DFT results

* gaseous ScHEt2⁺, doublet, cation of: diethylhydridoscandium: ωB97X-D3(BJ) Sc–H interatomic distance (central atom to ligand) 1.777 Å, min. Sc-C distance (centre to ligand) 2.067 Å, largest Sc–C separation between centre and ligand 2.508 Å, C–Sc–C valence angle 118 deg, θ<sub>min</sub>(C–Sc–H) 112 deg, maximum C–Sc–H valence angle 120 deg
* pristine Ru(0001), surface Ru atom (bonded to H and 9 Ru, and to N of the adsorbate; 0.1 Å above the adsorbate-free surface's top heavy atom) beside the adsorbed product of the step NH3 → NH2* + H* (NH3 dissociates at a bond to H), θ = 0.99 nm⁻²: r2SCAN ΔSCF on r2SCAN+rVV10 geometries (remark: the product may have lower forms) E<sub>B</sub>(Ru 3d5/2) (E<sub>F</sub> = 0, calibrated to one experimental line) 279.87 eV, XPS chemical shift of Ru 3d5/2 from the substrate component -0.12 eV, initial-state contribution to the substrate-referenced ruthenium 3d5/2 binding-energy shift -0.08 eV, screening component of the substrate-referenced ruthenium 3d5/2 binding-energy shift -0.04 eV
* gas-phase reaction SiH3(NiPr2) + HF → SiH3F + HNiPr2: ωB97M-V//PBE0-D3(BJ) (remark: not checked against measurements; the barrier from the reactants' complex may be much higher) one-step activation enthalpy at 298 K relative to the separated reactants 5.2 kJ/mol, Gibbs free energy of activation at 298 K and 1 bar (one step, relative to separated reactants) 54 kJ/mol, Gibbs free energy of activation at 500 K and 1 bar (one step, relative to separated reactants) 87 kJ/mol, Gibbs free energy of activation at 700 K and 1 bar (one step, relative to separated reactants) 120 kJ/mol
* amorphous In-Ga-Zn oxide (In:Ga:Zn = 4:1:1), O atom (bonded to 2 In and 2 Zn; 3.40 Å from the defect) at an O vacancy (charge 0; the missing O was bonded to 3 In and 1 Ga; nearest metals Ga at 1.5 Å, In at 1.8 Å, In at 2.3 Å, In at 2.8 Å and In at 3.8 Å): LAK on r2SCAN geometries (remark: such values missed their lab check; a learned potential made the glass) ¹⁷O C_Q 2.42 MHz
* 3C-SiC [F-43m], interstitial Si, 3C polytype, charge +1, spin 1/2, about Cs symmetry, nucleus: Si with 3 C at 1.77 to 1.98 Å and 4 Si at 2.14 to 2.39 Å, part of the defect, 2.14 Å from the atom with the most spin: DD-PBE0 on HSE06 geometries (remark: this charge is never the stable one; the state is in doubt) spin density integrated over the atom's Voronoi cell 0.022 electrons
* TiSi2 [Cmcm]: RPBE + defect scattering theory (remark: not checked against measurements) vacancy resistivity per at.% of Ti in excess of stoichiometry, dilute limit, for vacant 4c Si Wyckoff sites with closest neighbor Si at 2.38 Å 135 uOhm cm, dilute-limit residual resistivity increase per at.% of excess Si, off-stoichiometry accommodated by vacancies on the Ti sublattice 130 uOhm cm
* the CsCl-type RuAl(110) / 3.2 Cl atoms per nm² / CsCl-type RuAl(110) junction, listed from the bottom up, close-packed rows parallel: RPBE (remark: the same calculation in r2SCAN missed its lab check; an idealized interface) minimum work of separation 2.22 J m-2
* alpha-quartz SiO<sub>2</sub> [P3<sub>2</sub>21], complex of a nitrogen dopant on an oxygen site and copper at an interstitial site (N<sub>O</sub>–Cu<sub>i</sub>), charge -1, spin 1/2, about C1 symmetry, nucleus: O with 2 Si at 1.59 to 1.65 Å, 3.7 Å from the atom with the most spin: r2SCAN on HSE06 geometries (remark: this charge is never the stable one; in a test radical the isotropic part was over 25% off the all-electron value) ¹⁷O A<sub>iso</sub> -9.47 MHz, uniaxial hyperfine constant b of the oxygen-17 nucleus (A∥ = a + 2b) -1.39 MHz
* rock salt ZrP, single-crystalline, (111) top surface, I ∥ [10-1], specularity parameter p = 0 at all surfaces: r2SCAN + a Boltzmann size-effect model (remark: not checked against measurements; its bulk resistivity comes from a calculation that missed its lab check) square-wire resistivity at 295 K and 5 nm linewidth 47.5 uOhm cm, square-wire resistivity at 295 K and 10 nm linewidth 37.1 uOhm cm, square-wire resistivity at 295 K and 20 nm linewidth 32.2 uOhm cm
* w-AlN, complex of an oxygen dopant on a nitrogen site and a vacant aluminum site (O<sub>N</sub>–Vac<sub>Al</sub>), charge -1, spin 1/2, about C1 symmetry, nucleus: N with 4 Al at 1.89 to 1.90 Å, 2.9 Å from the atom with the most spin: PBEsol on HSE06 geometries isotropic part of the nitrogen-14 hyperfine tensor 2.39 MHz, ¹⁴N anisotropic hyperfine constant b (A∥ = a + 2b) 2.67 MHz, ¹⁴N quadrupole coupling constant e²qQ/h -0.08 MHz, spin density integrated over the atom's Voronoi cell 0.048 electrons
* wurtzite AlN co-doped with Mg (16.7% of cation sites) and Ta (8.33% of cation sites), (0001) film, -1% biaxial strain, one Al<sub>36</sub>Mg<sub>8</sub>Ta<sub>4</sub>N<sub>48</sub> SQS: r2SCAN+rVV10 effective coordination number around N 3.9, mean bond length around N 1.909 Å
* clean Si(001)-(2×1) surface, reaction SiH2Cl2(g) → SiHCl2* + H* (dissociative adsorption) at facing atoms of two dimer rows (bare Si and bare Si), surface cell area 2.36 nm²: RPBE//r2SCAN+rVV10 (remark: not checked against measurements; a state with two lone dangling bonds may have a lower, spin-polarized form) reaction energy relative to the separated reactants -1.24 eV
* IrO<sub>3</sub> on Ir(111): rev-vdW-DF2 ΔZPE of adsorption 0.04 eV, total net Bader charge summed over the adsorbate atoms -0.67 e, ΔΦ upon adsorption (1 adsorbate per 1.03 nm²) 0.20 eV, ω<sub>max</sub> of the adsorbate (harmonic) 911 cm-1
* lithium tin sulfide LiSnS<sub>2</sub> [R-3m], structure optimized with r2SCAN: HSE06 + Boltzmann transport with a constant mean free path (remark: the same calculation in r2SCAN missed its lab check; the lattice has imaginary phonons at 295 K in one or more functionals; the mean Hall coefficient's sign depends on the scattering that is assumed) 295 K ordinary Hall coeff. (low field, B along a, − for electrons, + for holes) 1.78 ×10⁻¹⁰ m³/C, low-field ordinary Hall coeff. (295 K, B ∥ c, n-type negative) -2.99 ×10⁻¹⁰ m³/C, orientationally averaged weak-field ordinary Hall coefficient at 295 K 0.193 ×10⁻¹⁰ m³/C
* Si2Cl6 adsorbed on hydroxylated monoclinic HfO2(-111), with 2.3 terminal OH and 2.3 bridging OH per nm², coverage 0.76 per nm², reacted: split into Si2Cl5 (on Hf and O) and Cl (on Hf), 1 Si-Cl bond opened: HSE06-D3//r2SCAN+rVV10 (remark: not checked against measurements; other products may be lower) reactive adsorption energy relative to the gas-phase molecule (negative = exothermic) -3.30 eV
* D024 TiPt<sub>3</sub> [P6<sub>3</sub>/mmc], structure optimized with r2SCAN: r²SCAN ballistic conductance per unit area across the (0001) plane 0.126 ×10¹⁵ S/m², ballistic conductance per unit area across the (10-10) plane 0.0860 ×10¹⁵ S/m², ballistic conductance per unit area across the (11-20) plane 0.0860 ×10¹⁵ S/m², ballistic conductance per unit area across the (10-11) plane 0.101 ×10¹⁵ S/m²